Simulation summary

The reaction PH2C(CH3)3(g) → PHC(CH3)3* + H* (dissociative adsorption; PHC(CH3)3 goes to the Ga atom and H to the Sb atom) at two bonded surface atoms (bare Ga and bare Sb) on clean GaSb (110) facet (in-plane supercell area 1.58 nm²) was studied in HSE06-D3(BJ)//r2SCAN+rVV10 (remark: r2SCAN+rVV10 missed its lab check on barriers), where its Ea (relative to the adsorbed state) equals 1.64 eV, its transition-state energy relative to the separated reactants equals 0.22 eV and its activation energy of the reverse reaction equals 0.72 eV.
The reaction Zn-O + NH3 → Zn-NH2 + H-O of one molecule with one Zn-O bond in non-crystalline ZnSnO3 (at the bond with the lowest TS energy found) was studied in r2SCAN on r2SCAN+rVV10 geometries (remark: barely checked against measurements; a learned potential made the glass; probably about 0.2 eV too low, to judge by coupled cluster on molecules; the search is unsure in glasses with a metal; a higher saddle may lie on the way), where its E_act with respect to the molecule's most favorable state next to the bond equals 0.60 eV.
The reaction O-Si(SiCl3)Cl2* + iPrOH → O-Si(SiCl3)Cl(OiPr)* + HCl (co-reactant's ligand exchange; following O-H* + Si2Cl6 → O-Si(SiCl3)Cl2* + HCl; the grafted Si is bonded to one O of the surface; SiCl3 = trichlorosilyl) on (101) surface of α-cristobalite SiO2 with 4.9 Q³ silanols per nm² (A_cell = 1.63 nm²) was studied in rev-vdW-DF2//r2SCAN+rVV10 (remark: r2SCAN+rVV10 missed its lab check on barriers; a higher saddle may lie on the way), where its forward barrier from the adsorbed state equals 0.55 eV, its transition-state energy relative to the separated reactants equals -0.28 eV and its E(TS) − E(adsorbed products) equals 0.52 eV.
Within rev-vdW-DF2//r2SCAN+rVV10, the reaction GeH4(g) + NH2* → NH(GeH3)* + H2(g) (exchange with a surface group; the two bonds swap partners) at a surface Ga atom on otherwise bare GaN(10-10) (with an H-terminated N neighbour, 1.32 nm² supercell) (remark: not checked against measurements) is found to have an activation energy from an intermediate of 0.94 eV, a transition-state energy relative to the separated reactants of -0.03 eV and a reverse reaction barrier measured from an intermediate of 0.84 eV.
The ligand transfer F* + B(CH3)3 → CH3* + BF(CH3)2, which hands CH3 to a top Hf atom (originally bonded to 5 F and 1 O) on amorphous HfO2 with 6.7×10¹⁴ F atoms/cm² (1.19 nm² slab cell) was studied in r2SCAN+rVV10 (remark: this method missed its lab check on barriers; a lower path may exist; one patch of a glass that a learned potential made; the surface is metastable, as it has a lower form), where its activation energy Ea, referenced to the adsorbed state equals 1.01 eV, its transition-state energy relative to the separated reactants equals 0.31 eV, its reverse reaction barrier with the products still adsorbed equals 0.12 eV and its overall barrier including desorption (largest rise from any state to a later one) equals 1.40 eV.
The reaction H2Se(g) → SeH* + H* (dissociative adsorption) at the two atoms of one dimer (bare Ge and bare Ge) on clean Ge(001)-2×1 (2.56 nm² cell) was studied in HSE06-D3(BJ)//r2SCAN+rVV10 (remark: r2SCAN+rVV10 missed its lab check on barriers), where its Ea (relative to the adsorbed state) equals 0.26 eV, its transition-state energy relative to the separated reactants equals -0.69 eV and its activation energy of the reverse reaction equals 1.29 eV.
Within ωB97M-V//r2SCAN+rVV10, the ligand transfer F* + SiCl(CH3)3 → Cl* + SiF(CH3)3, which hands Cl to a top Hf atom (originally bonded to 6 F) on non-crystalline HfF4 (1.39 nm² slab cell) (remark: r2SCAN+rVV10 missed its lab check on barriers; one site of one small amorphous model) is found to have an activation energy Ea, referenced to the adsorbed state of 0.59 eV, a transition-state energy relative to the separated reactants of -0.23 eV, a reverse reaction barrier with the products still adsorbed of 1.00 eV and an overall barrier including desorption (largest rise from any state to a later one) of 1.02 eV.
Within RPBE//r2SCAN+rVV10, the reaction N-H* + WCl5 → N-WCl4* + HCl (first ligand exchange) on β-Si3N4 (0001) surface with NH2 and NH densities of 6.0 and 6.0 nm⁻², respectively (in-plane supercell area 1.50 nm²) (remark: r2SCAN+rVV10 missed its lab check on barriers; a lower path may exist) is found to have an activation barrier, largest rise from a minimum to a saddle of 0.66 eV.
The reaction B(CH3)3(g) → B(CH3)2* + CH3* (dissociative adsorption; the two halves go to the two atoms of one dimer) at whichever two nearby dimer atoms give the lowest path (bare Si and bare Si) on clean Si(001)-2×1 (2.36 nm² cell) was studied in RPBE//r2SCAN+rVV10 (remark: r2SCAN+rVV10 missed its lab check on barriers), where its forward barrier from the adsorbed state equals 0.28 eV, its transition-state energy relative to the separated reactants equals 0.39 eV, its activation barrier for the reverse reaction equals 1.72 eV and its overall kinetic barrier (largest E_later − E_earlier over all pairs of states) equals 0.39 eV.
The reaction MeOH → OMe* + H* (dissociative adsorption) on InAs(110) clean surface (in-plane supercell area 1.57 nm²) was studied in RPBE//r2SCAN+rVV10 (remark: r2SCAN+rVV10 missed its lab check on barriers), where its Ea (relative to the adsorbed state) equals 1.45 eV, its transition-state energy relative to the separated reactants equals 1.13 eV and its activation energy of the reverse reaction equals 0.38 eV.
The etch step *YF2 + HCl(g) → *YF2-Cl + H (on 1 O) (HCl splitting its H-Cl bond) on fluorinated bixbyite Y2O3(111), with 9.3 F per nm² (at a site with one Y that starts bonded to O at 2.20, O at 2.22, O at 2.28, O at 2.33, F at 2.29 and F at 2.38 Å, 1.94 nm² cell) was studied in r2SCAN+rVV10 (remark: not checked against measurements; no saddle was found; the barrier from the intact adsorbed state is unknown; the surface has many forms, and lower ones may exist), where its energy barrier measured from the path's initial state equals 0.00 eV.
Within RPBE//r2SCAN+rVV10, the reaction H2O(g) → OH* + H* (dissociative adsorption) at the two atoms of one dimer (bare Si and bare Si) on 2×1-reconstructed 3C-SiC(001) surface, otherwise fully H-terminated (in-plane supercell area 1.52 nm²) (remark: r2SCAN+rVV10 missed its lab check on barriers) is found to have an Ea (relative to the adsorbed state) of 0.34 eV, a transition-state energy relative to the separated reactants of -0.31 eV and an activation energy of the reverse reaction of 2.86 eV.
The reaction O-H* + (O)2WF4* → (O)3WF3* + HF (later ligand exchange; following O-H* + WF6 → O-WF5* + HF and then O-H* + O-WF5* → (O)2WF4* + HF; the grafted W is bonded to two O and one OH of the surface) on hydroxylated α-Al2O3(0001) surface bearing 15.3 bridging OH per nm² (A_cell = 1.37 nm²) was studied in HSE06-D3(BJ)//r2SCAN+rVV10 (remark: r2SCAN+rVV10 missed its lab check on barriers), where its reaction barrier equals 0.65 eV, its E(TS) − E(adsorbed products) equals 0.29 eV and its overall energy barrier including desorption (largest rise from any state to a subsequent one) equals 0.82 eV.
Within r2SCAN+rVV10, the etch step (*N)(*O)2Si(NH2) + HF(g) → (*O)2SiF(NH2) + *NH (HF breaking the Si-N back bond, with a neighbouring group of the surface as the proton's relay) on amorphous Si2N2O with 1.7 NH2, 3.4 OH and 3.4 NH per nm² (at the Si that starts bonded to O at 1.63, O at 1.64, N at 1.71 and N at 1.72 Å, whose 1.72 Å bond breaks, 1.18 nm² cell) (remark: this method missed its lab check on barriers; its edge-sharing tetrahedra may be unusually reactive; one patch of a glass that a learned potential made; one site of one small amorphous model; the saddle covers only part of the step; the surface is metastable, as it has a lower form) is found to have a forward barrier from the adsorbed state of 0.65 eV, a transition-state energy relative to the separated reactants of -0.34 eV and an energy barrier for the reverse reaction, starting from an intermediate of 0.38 eV.
Within rev-vdW-DF2//r2SCAN+rVV10, the reaction Sb(CH3)3(g) → Sb(CH3)2* + CH3* (dissociative adsorption; Sb(CH3)2 goes to the As atom and CH3 to the Ga atom) at two top atoms that face each other across a trough (bare Ga and bare As) on clean GaAs (110) facet (in-plane supercell area 1.35 nm²) (remark: r2SCAN+rVV10 missed its lab check on barriers; a higher saddle may lie on the way) is found to have an Ea (relative to the adsorbed state) of 1.34 eV, a transition-state energy relative to the separated reactants of 0.43 eV and an activation energy of the reverse reaction of 0.99 eV.
Within RPBE//r2SCAN+rVV10, the reaction TaCl5 → TaCl4* + Cl* (dissociative adsorption) on pristine Co(0001) surface (in-plane supercell area 0.84 nm²) (remark: r2SCAN+rVV10 missed its lab check on barriers) is found to have an Ea (relative to the adsorbed state) of 0.08 eV, a transition-state energy relative to the separated reactants of -0.45 eV and an activation energy of the reverse reaction of 0.31 eV.
Within r2SCAN+rVV10, the reaction AsHC(CH3)3* → AsH* + H* + CH2C(CH3)2(g) (β-hydride elimination; the group's β H atom goes to a surface P atom that is bonded to its site) at two bonded surface atoms (In-AsHC(CH3)3 and P-H) on otherwise bare InP(110) (in-plane supercell area 1.47 nm²) (remark: not checked against measurements; a lower path may exist) is found to have an activation energy barrier (Ea) of 2.67 eV and a reverse activation barrier measured from the adsorbed final state of 1.01 eV.
The ligand transfer F* + SOCl2 → Cl* + SOFCl, which hands Cl to a top Mg atom (originally bonded to 5 F) on (110)-oriented MgF2 surface (1.58 nm² slab cell) was studied in rev-vdW-DF2//r2SCAN+rVV10 (remark: r2SCAN+rVV10 missed its lab check on barriers; a lower path may exist), where its activation energy Ea, referenced to the adsorbed state equals 1.07 eV, its transition-state energy relative to the separated reactants equals 0.13 eV and its reverse reaction barrier with the products still adsorbed equals 0.01 eV.
The reaction F* + H* → HF(g) (recombinative desorption) at facing atoms of two dimer rows (Ge-F and Ge-H) on otherwise clean Si(001)-(2×1) surface (in-plane supercell area 2.36 nm²) was studied in rev-vdW-DF2//r2SCAN+rVV10 (remark: r2SCAN+rVV10 missed its lab check on barriers; a state with two lone dangling bonds may have a lower, spin-polarized form), where its activation energy barrier (Ea) equals 1.36 eV and its reverse activation barrier measured from the adsorbed final state equals 0.70 eV.
The ligand transfer F* + HI → I* + HF, which hands I to a top Al atom (originally bonded to 5 F) on α-AlF3(01-12), five-coordinated site (1.92 nm² slab cell) was studied in RPBE//r2SCAN+rVV10 (remark: r2SCAN+rVV10 missed its lab check on barriers; a lower path may exist; no saddle was found), where its activation energy Ea, referenced to the adsorbed state equals 0.89 eV.